Computed values

We ran r²SCAN molecular dynamics on one impact of a neutral 50 eV Ar atom on F/Si(100) at a coverage of 13.5 atoms/nm² (starting from the clean p(2×2) buckled-dimer surface) (incident along the normal, on a line that passes 1.99 Å from F 0.9 Å above the top and 1.23 Å from F 0.2 Å below the top, slab at 0 K) (remark: not checked against measurements; one trajectory, not a mean) and found that its kinetic energy of the SiF2 ejected from the front is 0.81 eV, its exit angle of the SiF2 ejected from the front (from the normal) is 2 degrees and its rotational and vibrational kinetic energy of the SiF2 ejected from the front (as it comes clear) is 0.50 eV.